First-principles data

* m-HfO$_{2}$(001) on a-SiO$_{2}$, Hf atom (bonded to 5 O at 1.93 to 2.28 Å; 2.0 Å from the defect's centre; 1.2 Å into the monoclinic HfO2 from the interface) at an O vacancy (charge 0; 2.5 Å into the monoclinic HfO2 from the interface) in a stack: PBEsol ΔSCF on HSE06 geometries (remark: atoms' shifts narrowly missed their lab check; one small model of the interface; the frozen core made Hf's shifts 21% too large in test molecules) ΔBE of Hf 4f (reference: mean line inside monoclinic HfO$_{2}$, defect absent) -0.61 eV, initial-state contribution to the Hf 4f core-level shift relative to the average line inside defect-free monoclinic HfO$_{2}$ -0.34 eV, final-state component of the Hf 4f CLS vs. the mean line in the interior of pristine m-HfO$_{2}$ -0.27 eV
* gaseous SbMe2(OSiMe3), name: dimethyl(trimethylsiloxo)antimony: ωB97M-V without VV10//ωB97X-D3(BJ) dipole moment 1.14 D
* AsIn (space group F-43m), isotropic in-plane tensile strain, (111) orientation, out-of-plane lattice spacing optimized: HSE06 on r²SCAN geometries (remark: on a coarse k-mesh that may miss the band edges) E$_{g}$ at σ$_{max}$(r2SCAN) 0.00 eV
* amorphous In-Ga-O with In:Ga = 2:1, In atom (bonded to 7 O at 2.12 to 2.52 Å), quenched sample no. 4, free of defects: HSE06 on r²SCAN geometries (remark: such values missed their lab check, which had only other elements; a learned potential made the glass) quadrupole coupling constant C_Q of ¹¹⁵In 297 MHz
* Mo(110) with no preadsorbed species, band of the in-plane vibration of H bonded to three Mo (mixed with the up-and-down vibration of H bonded to three Mo; the higher in wavenumber of 2 such; one mode per cell) at the reacting site after the step NMe2* → MeN=CH2* + H* (earlier: NMe2 is adsorbed alone), slab model with a cell area of 1.1 nm²: PBEsol (remark: not checked against measurements; the product may have lower forms) IR intensity per cell with the field normal to the surface 0.3 km/mol
* Ir(111) surface with a (2×2) overlayer of O in fcc hollows at 0.25 ML coverage, band of the bend of CH bonded to two C and Ru (mixed with the C-C stretch of CH bonded to two C and Ru; the 4th highest in wavenumber of 7 such; one mode per cell) at the reacting site after the step RuCp2 → C10H9Ru* + H* (RuCp2 dissociates at a C-H bond of a ring), slab model with a cell area of 1.0 nm²: r²SCAN+rVV10 (remark: not checked against measurements; the product may have lower forms) IR intensity per cell with the field normal to the surface 0.1 km/mol
* α-quartz SiO$_{2}$(0001) with 9.7 geminal OH groups per nm², etch step (*O)2Si(OH)2 + HF(g) + NH3(g) → (*O)2SiF(OH) + H2O(g) + NH3(g) (HF replacing OH, with NH3 as the proton's relay), in-plane supercell area: 1.44 nm2: r²SCAN+rVV10 (remark: this method missed its lab check on barriers; a barrierless path may exist; a higher saddle may lie on the way; the saddle covers only a later part of the step; the saddle may be that of another motion) E$_{a}$ from the adsorbed state 0.80 eV, transition-state energy relative to the separated reactants -0.63 eV, E$_{a}$,overall (largest rise from any state to a later one, incl. desorption) 1.32 eV
* monoclinic HfO$_{2}$(-111) surface, hydroxylated to 2.3 terminal OH nm⁻² and 2.3 bridging OH nm⁻², with 2.3 H$_{2}$O nm⁻², reaction O-H* + Ti(OiPr)4 → O-Ti(OiPr)3* + iPrOH (first ligand exchange), 1.31 nm² simulation cell: RPBE//r²SCAN+rVV10 (remark: r2SCAN+rVV10 missed its lab check on barriers; a higher saddle may lie on the way; includes a rearrangement after desorption) E$_{a}$,overall incl. desorption (largest energy increase from any state to a later one) 1.73 eV